{"compound": "ScIn4GaN6", "space_group": "C2/m", "system": "-0.8% biaxial strain in the (001) plane", "method": "DFT (PBEsol)", "elastic strain energy [meV atom⁻¹]": 1.628, "average in-plane normal stress (+ tensile, − compressive) [GPa]": -2.654}
{"compound": "Hg2SeTe", "space_group": "R3m, rhombohedral", "system": "-2% uniaxial strain along [0001]", "method": "Stillinger-Weber (force field)", "elastic strain energy [meV atom⁻¹]": 1.993, "uniaxial tensile stress (negative in compression) [GPa]": -1.010}
{"compound": "Ga2AlAs2Sb", "space_group": "Imm2, orthorhombic", "system": "-1.5% uniaxial strain along [100]", "method": "r2SCAN meta-GGA", "elastic strain energy [meV atom⁻¹]": 2.017, "uniaxial tensile stress (negative in compression) [GPa]": -1.699}
{"compound": "hexagonal diamond Si", "system": "-1.5% biaxial strain in the (0001) plane", "method": "SCC-DFTB (tight binding)", "elastic strain energy [meV atom⁻¹]": 6.579, "average in-plane normal stress (+ tensile, − compressive) [GPa]": -3.522}
{"compound": "Ba3HfSn2O9", "space_group": "P4/mmm, tetragonal", "system": "+1% uniaxial strain along [110]", "method": "PET-MAD-S 1.6 (machine-learned potential)", "elastic strain energy [meV atom⁻¹]": 1.135, "uniaxial tensile stress (negative in compression) [GPa]": 2.483}
{"compound": "MgZnAl4O8", "space_group": "F-43m, cubic", "system": "-2% uniaxial strain along [001]", "method": "rigid-ion Morse (force field)", "elastic strain energy [meV atom⁻¹]": 1.478, "uniaxial tensile stress (negative in compression) [GPa]": -2.459}
{"compound": "Cd4Hg2SSe5", "space_group": "P3m1, trigonal", "system": "-0.8% biaxial strain in the (11-20) plane", "method": "PBE+D3", "elastic strain energy [meV atom⁻¹]": 0.659, "average in-plane normal stress (+ tensile, − compressive) [GPa]": -0.437}
{"compound": "GeSi15", "space_group": "P3m1, trigonal", "system": "+3.6% shear strain between [0001] and [11-20]", "method": "CHGNet 0.3.0 (machine-learned potential)", "elastic strain energy [meV atom⁻¹]": 2.351, "shear stress σ_s [GPa]": 0.910}
{"compound": "Ga4Al4As7Sb", "space_group": "Pm, monoclinic", "system": "-3% uniaxial strain along [001]", "method": "PET-OMAD-S (machine-learned potential)", "elastic strain energy [meV atom⁻¹]": 7.346, "uniaxial tensile stress (negative in compression) [GPa]": -3.324}
{"compound": "Tl2Ga2SeTe3", "space_group": "Fmm2, orthorhombic", "system": "-1.5% uniaxial strain along [100]", "method": "DFT (PBEsol)", "elastic strain energy [meV atom⁻¹]": 1.357, "uniaxial tensile stress (negative in compression) [GPa]": -0.982}
{"compound": "Ga4P2SbAs", "space_group": "Cm", "system": "+2.4% biaxial strain in the (001) plane", "method": "GFN1-xTB (tight binding)", "elastic strain energy [meV atom⁻¹]": 8.876, "average in-plane normal stress (+ tensile, − compressive) [GPa]": 2.361}
{"compound": "NaLiC2", "space_group": "C2/c", "system": "+1.5% biaxial strain in the (001) plane", "method": "DFT (PBE)", "elastic strain energy [meV atom⁻¹]": 1.042, "average in-plane normal stress (+ tensile, − compressive) [GPa]": 0.840}
{"compound": "HfTiSi4", "space_group": "Amm2", "system": "-1.5% uniaxial strain along [001], other dimensions held", "method": "DFT (PBE)", "elastic strain energy [meV atom⁻¹]": 2.174, "uniaxial tensile stress (negative in compression) [GPa]": -2.807}
{"compound": "AuBr", "system": "sheet, +6% uniaxial strain in its plane, at right angles to a shortest lattice vector, other dimensions held", "method": "PET-MAD-S 1.6 (machine-learned potential)", "elastic strain energy [meV atom⁻¹]": 5.573, "uniaxial stress (tension positive) [N/m]": 0.572}
{"compound": "Al2Cu", "space_group": "I4/mmm, tetragonal", "system": "-2% uniaxial strain along [100]", "method": "DFT (PBEsol)", "remark": "doubtful", "elastic strain energy [meV atom⁻¹]": 2.493}
{"compound": "TiWSi4", "space_group": "Amm2, orthorhombic", "system": "+2% uniaxial strain along [100], other dimensions held", "method": "PET-MAD-S 1.6 (machine-learned potential)", "elastic strain energy [meV atom⁻¹]": 3.860, "uniaxial tensile stress (negative in compression) [GPa]": 4.192}
{"compound": "rock-salt PbSe", "space_group": "Fm-3m", "system": "-1% uniaxial strain along [111]", "method": "GFN1-xTB (tight binding)", "elastic strain energy [meV atom⁻¹]": 0.392, "uniaxial tensile stress (negative in compression) [GPa]": -0.482}
{"compound": "BN", "space_group": "Fmm2", "system": "+1.5% biaxial strain in the (010) plane, other dimensions held", "method": "GFN1-xTB (tight binding)", "elastic strain energy [meV atom⁻¹]": 13.37, "average in-plane normal stress (+ tensile, − compressive) [GPa]": 14.82}
{"compound": "CrSi2", "space_group": "P6422", "system": "+1.2% uniaxial strain along [0001]", "method": "PET-OMat-S+D3(BJ) (machine-learned potential)", "elastic strain energy [meV atom⁻¹]": 1.568, "uniaxial tensile stress (negative in compression) [GPa]": 3.735}
{"compound": "Ba2TiSnO6", "space_group": "P4/mmm, tetragonal", "system": "-3% biaxial strain in the (110) plane, other dimensions held", "method": "DFT-LDA", "remark": "doubtful", "elastic strain energy [meV atom⁻¹]": 35.92}
{"compound": "Al3P2As", "space_group": "C222, orthorhombic", "system": "+1.6% biaxial strain in the (001) plane", "method": "DFT (PBEsol)", "elastic strain energy [meV atom⁻¹]": 3.844, "average in-plane normal stress (+ tensile, − compressive) [GPa]": 1.814}
{"compound": "VBrCl", "space_group": "Cm, monoclinic", "system": "+0.5% uniaxial strain along [100]", "method": "MACE-MPA-0+D3(BJ) (machine-learned potential)", "remark": "doubtful", "elastic strain energy [meV atom⁻¹]": 0.116, "uniaxial tensile stress (negative in compression) [GPa]": 0.319}
{"compound": "CdZn3O4", "space_group": "P3m1, trigonal", "system": "+0.75% biaxial strain in the (0001) plane", "method": "LAK", "remark": "doubtful: it includes the strain energy of another functional's geometry", "elastic strain energy [meV atom⁻¹]": -3.319}
{"compound": "Na2Ti2Sb2O", "space_group": "I4/mmm, tetragonal", "system": "-2.4% biaxial strain in the (001) plane", "method": "MACE-MPA-0 (machine-learned potential)", "elastic strain energy [meV atom⁻¹]": 12.53, "average in-plane normal stress (+ tensile, − compressive) [GPa]": -4.289}